Computed values

1. gas-phase dissociative electron attachment e⁻ + Mo(Me-amd) → Mo⁻ + Me-amd, Me-amd: N,N'-dimethylacetamidinato: r2SCAN-D4//ωB97X-D3(BJ) (remark: not checked against measurements) thermochemical reaction threshold ΔE(0 K) 2.16 eV
2. amorphous In-Ga-Zn oxide (In:Ga:Zn = 1:1:2), Ga atom (neighbours O at 1.81, 1.88 and 1.88 Å; H at 1.56 Å; nearest metal Zn at 2.71 Å; 1.56 Å from the defect) at interstitial H (charge -1; as H on metal; nearest metals Ga at 1.6 Å, Zn at 1.9 Å, Zn at 2.3 Å, In at 3.0 Å and Zn at 3.2 Å): r2SCAN ΔSCF (remark: not checked against measurements; a learned potential made the glass; usually not the lowest form at this charge; includes a lasting rearrangement of the glass; without the cell's charged background, about 0.2 eV higher per unit of positive charge) Ga 2p XPS binding energy shift vs. the mean over Ga atoms in the defect-free film 0.22 eV
3. Cl-substituted, OH-terminated amorphous InGaZnO4 (rearranged, 1.7 OH nm⁻² replaced), removal of one surface atom as ZnCl2(g), surface unit cell of 1.16 nm²: RPBE//r2SCAN+rVV10 (remark: not checked against measurements; an upper bound; one patch of a glass that a learned potential made) lowest removal energy found among the sites, with any ligands supplied by the surface 2.83 eV
4. C49 ZrSi2(001) / 4 atomic planes of hcp Ru(0001) / C49 ZrSi2(001) junction, layers named in order from the bottom, domain matching 4:17:4 in surface cells, strain within 2.5%, close-packed rows offset in azimuth by 10° then 10° relative to the preceding layer: DFT (r2SCAN) (remark: this method missed its lab check; an idealized interface) work of adhesion per unit area between ruthenium and the upper ZrSi2 crystal 3.59 J/m2
5. face-centered cubic K, r2SCAN lattice parameters and atomic positions: HSE06 + Boltzmann transport with a constant mean free path (remark: the same calculation in r2SCAN missed its lab check) apparent carrier concentration from the magnitude of the mean Hall coefficient at 295 K 1.30 ×10²² cm⁻³, μ_Hall/ℓ (T = 295 K, MFP ℓ in nm) 2.09 cm² V⁻¹ s⁻¹
6. TaH2Cp adsorbed on Si-terminated TaSi2(10-12): r2SCAN+rVV10//rev-vdW-DF2 (remark: the same calculation in rev-vdW-DF2 missed its lab check; the surface itself rearranges) formation energy (reference species: Ta(s), CH4(g), H2(g)) 3.32 eV
7. SiO2, oxygen recoil atom, low-quartz structure, struck atom bound to 2 Si, 0 K box of 180 atoms, launched with 39.1 eV of kinetic energy ca. 3° off the [11-20] direction and 22° off a direct hit on a bonded atom, O lying 4.9 Å ahead at a lateral offset of 0.3 Å, one simulation: r2SCAN molecular dynamics E_kin of the PKA at 27.45 fs 6.88 eV, E_kin of the PKA at 41.8 fs 2.89 eV, E_kin of the PKA at 63.34 fs 0.21 eV, E_kin of the PKA at 93.04 fs 0.37 eV, E_kin of the PKA at 138.47 fs 0.05 eV, E_kin of the PKA at 207.78 fs 0.11 eV
8. zinc-blende SiGe in F-43m, N on Si's site, an ordered alloy, net spin 0 μB at charge +1 and 1 μB at charge 0: hybrid DFT (HSE06) (remark: such values missed their lab check) ΔE_rel at q = +1, initial geometry q = 0 0.04 eV, Huang–Rhys factor for lattice relaxation after the charge-state change 0 → +1, evaluated in charge state +1 1.5, ħΩ (charge +1, +1/0 configuration coordinate) 27 meV, ΔE_rel at q = 0, initial geometry q = +1 0.04 eV, Huang–Rhys factor for lattice relaxation after the charge-state change +1 → 0, evaluated in charge state 0 1.5, ħΩ (charge 0, +1/0 configuration coordinate) 27 meV
9. bare C54-TiSi2(001), reaction [C6H6N]* + Ru(tmm)(CO)3 → [C6H6N]Ru(tmm)(CO)2* + CO (Ru(tmm)(CO)3 = tricarbonyl(trimethylenemethane)ruthenium) at a full inhibitor layer of aniline (bound by aniline → C6H6N* + H*; 4.5 per nm²), 1.57 nm² cell: optB88-vdW//r2SCAN+rVV10 (remark: not checked against measurements; from a constrained structure, not a true saddle; the slab has a lower form) apparent activation energy relative to the separated reactants 5.76 eV, barrier height measured from the adsorbed state 6.29 eV
10. pristine (100) surface of TiN, reaction [CH3O]* + Mo(PhEt)2 → [CH3O]Mo(PhEt)* + PhEt (Mo(PhEt)2 = bis(ethylbenzene)molybdenum) at a full inhibitor layer of trimethoxy(propyl)silane (bound by Si(nPr)(OMe)3 → SiC5H13O2* + CH3O*; 1.7 per nm²), less one molecule per cell,, 1.78 nm² slab cell, gas phase at 10 Pa: transition-state theory on optB88-vdW//r2SCAN+rVV10 (remark: not checked against measurements; from a constrained structure, not a true saddle; its electronic state is in doubt; with estimated vibrations) log10 k_fwd (k_fwd in s⁻¹, adsorbed reactant) at 250 °C -10.4
11. the gas-phase dissociative electron attachment e⁻ + ZnMe(SiH3) → ZnMe + SiH3⁻: ωB97M-V//ωB97X-D3(BJ) (remark: not checked against measurements) thermochemical reaction threshold ΔE(0 K) 1.58 eV
12. gas-phase dissociative electron attachment e⁻ + 4-MeC6H4NH2 → C6H6N (SMILES Nc1cc[c]cc1) + CH3⁻, parent molecule: 4-methylaniline: PBE0-D3(BJ)//ωB97X-D3(BJ) (remark: not checked against measurements) thermochemical reaction threshold ΔE(0 K) 4.43 eV
13. O vacancy with added N near the amorphous SiO2/amorphous InGaZnO4 interface, 0.3 Å from interface 1 on the amorphous SiO2 side: hybrid DFT (HSE06) (remark: one site in one model; a nearby site is lower; a lower state of another sort isn't counted; the passivant doesn't stay bonded at the defect; includes a wider rearrangement of the stack; an unsure charge correction; its depth differs with its charge; not checked against measurements) E_bind of N (isolated-atom reference, positive = stable against loss of the atom), EF at the amorphous InGaZnO4 VBM 5.95 eV
14. CHCHCHC/Cu(111) adsorption system: r2SCAN+rVV10//rev-vdW-DF2 (remark: the same calculation in rev-vdW-DF2 missed its lab check) ΔEf [CH4(g)/H2(g) reference] 6.72 eV
15. Mg/Ta co-substituted wurtzite AlN with cation-site fractions of 16.7% Mg and 8.33% Ta, (0001)-oriented film at -3% biaxial strain, single Al36Mg8Ta4N48 special quasirandom structure, lowest unconstrained polarization-switching path found for 48 formula units: r2SCAN+rVV10 (remark: not checked against measurements) switching barrier Eb 93.6 meV per formula unit
16. Si2H6 adsorbed on Si-terminated CoSi2(111) precovered with 3.6 CO per nm², 1.12 nm² cell: RPBE//rev-vdW-DF2 (remark: the same calculation in rev-vdW-DF2 missed its lab check on clean surfaces) surface binding energy of the adsorbate, Eb (negative if bound) 0.20 eV, adsorption energy penalty vs. the clean surface (positive = weaker binding) 0.01 eV